Calculated properties

When the formation of 2 iodine adatoms from adsorbed I2 on silicon-terminated PtSi(011) in the b < a < c cell setting is calculated with r²SCAN+rVV10//rev-vdW-DF2 (remark: the same calculation in rev-vdW-DF2 missed its lab check; no saddle, as the path falls straight to the products; a reactant or product has no intact minimum), the energy of the proposed path's top relative to the gas-phase reactant is -2.83 eV.
When the loss of one Cl atom from adsorbed MoO2Cl2 to the Mo(110) surface, leaving MoO2Cl* and Cl*, at a C2H5 precoverage of 3.6 per nm² (1.12 nm² surface supercell) is calculated with rev-vdW-DF2 (remark: this method missed its lab check on clean surfaces' barriers; no saddle, and the path may rise further), the energy of the proposed path's top relative to the gas-phase reactant is -4.33 eV.
We ran RPBE//rev-vdW-DF2 on the reaction Ru(tmm)(CO)3* → Ru(tmm)(CO)2* + CO* on Ru(0001) precovered with 7.5 H per nm² (1.59 nm² cell, tmm: trimethylenemethane) (remark: no saddle, as the path falls straight to the products) and found that its energy of the proposed path's top relative to the gas-phase reactant is -0.68 eV.
When the reaction Br2* → 2 Br* on Al-terminated γ-TiAl(110) is calculated with r²SCAN+rVV10//rev-vdW-DF2 (remark: the same calculation in rev-vdW-DF2 missed its lab check; no saddle, as the path falls straight to the products; the slab's lower magnetic state isn't used; a reactant or product has no intact minimum), the energy of the proposed path's top relative to the gas-phase reactant is -3.27 eV.